Calculated properties

We ran r²SCAN+rVV10 on the Ge₂NiY (100) surface in Cmcm, orthorhombic (8.1 Å slab) and found that its electron work function is 4.14 eV.

When the AlAu₈ (100) surface in C2/m, monoclinic (8.8 Å slab) is calculated with HSE (remark: doubtful), the electron work function is 4.94 eV.

When the Hf₃MoRu₂ (110) surface in P4/mmm, tetragonal (11.4 Å slab) is calculated with optB88-vdW, the electron work function is 4.71 eV.

We ran r²SCAN+rVV10 on a 2D form of CoFeTe₄ in P2/m, monoclinic (2 monolayers) and found that its electron work function is 4.92 eV.

We ran MVS on the (010) surface of Ca2PtAu in Amm2 (7.8 Å film) and found that its electron work function is 2.99 eV.

We ran vdW-DF2 on the AsBa₂ (110) surface in Fm3̄m, cubic (13.6 Å slab) and found that its electron work function is 1.17 eV.

When the HT-GePtTi (001) surface in Pnma, orthorhombic (3.7 Å slab) is calculated with GGA-PBEsol, the electron work function is 4.02 eV.

We ran r²SCAN on the Fe₃Mn₂Ni₂ (100) surface in C2/m, monoclinic (14.8 Å slab) (remark: not the ground state; doubtful) and found that its electron work function is 4.45 eV.

When the Co₂Hf₃NiSi₃ (112̄0) surface in P3m1, trigonal (5.9 Å slab) is calculated with GGA-PBEsol, the electron work function is 4.20 eV.

We ran HSE on the (100) surface of Ir8Co in I4/mmm (8.0 Å film) (remark: doubtful) and found that its electron work function is 4.69 eV.

When the PdZn₃ (111) surface in Pm3̄m, cubic (6.6 Å slab) is calculated with LDA, the electron work function is 4.98 eV.

We ran HSE on the MnMoNbTa (110) surface in P4mm, tetragonal (8.8 Å slab) (remark: doubtful: the cells may be in different spin or electronic states, so their differences needn't come from the stated change) and found that its electron work function is 4.58 eV.

We ran HSE on the hafnium mononitride (112̄0) surface in P6₃/mmc, hexagonal (7.9 Å slab) and found that its electron work function is 3.68 eV. Measurements on HfN (Fm-3m) find a work function of 3.7 eV.

We ran HSE on the Co₂Sc₂Si (100) surface in Immm, orthorhombic (5.6 Å slab) and found that its electron work function is 3.63 eV.

When the AuLuSi (112̄0) surface in P6̄m2, hexagonal (8.5 Å slab) is calculated with r²SCAN+SOC, the electron work function is 4.36 eV.

When the MgRhSi₂ (010) surface in Cmcm, orthorhombic (13.4 Å slab) is calculated with r²SCAN+D3(BJ)-ATM, the electron work function is 3.69 eV.

We ran GGA-PBEsol on the Co₈Cu (001) surface in I4/mmm, tetragonal (3.5 Å slab) and found that its electron work function is 4.81 eV.

We ran SOGGA on the Ru₃Ti₅ (110) surface in P4/mmm, tetragonal (4.3 Å slab) and found that its electron work function is 4.23 eV.

We ran r²SCAN+D3(BJ)+SOC on the GaLaRh (100) surface in P4/nmm, tetragonal (4.3 Å slab) and found that its electron work function is 3.33 eV.

We ran r²SCAN on the ordered Ba₀.₅Sr₀.₅PtGa (112̄0) surface in P3̄m1, trigonal (8.7 Å slab) and found that its electron work function is 3.17 eV.

When the Au₃Sr (112̄0) surface in R3̄m, rhombohedral (4.7 Å slab) is calculated with HSE, the electron work function is 4.63 eV.

When a (100) film of ScAgGa (about 9 Å thick ({11-20} on the underlying hexagonal axes), with Mg for the outermost Ag) is calculated with GGA-PBEsol, the electron work function is 4.06 eV.

When a thin film exposing the (010) face of ScZn₂Zr (~14 Å thick ({110} of the parent cubic lattice), outermost Sc replaced by Lu) is calculated with HSE, the electron work function is 3.89 eV.

When the Mo₄NbW₂ (100) surface in Fmmm, orthorhombic (7.9 Å slab) is calculated with vdW-DF-cx, the electron work function is 3.71 eV.